DFT results

NbWO2Cl4 (space group P-1)
functional: r2SCAN+rVV10
plasma frequency ratio (largest/intermediate): 4.0

Ba2Ge3Te (space group P21/m, #11)
functional: GGA-PBEsol
plasma frequency ratio (largest/intermediate): 8.8

Y8C3I10 (space group C2/m, #12)
functional: r2SCAN+rVV10
plasma frequency ratio (largest/intermediate): 5.7

PdNb2S6 (space group C2/m, #12)
functional: r2SCAN+rVV10
plasma frequency ratio (largest/intermediate): 2.7

LiCa2PtN2 (space group Pmmm, #47)
functional: r2SCAN+rVV10
plasma frequency ratio (largest/intermediate): 6.1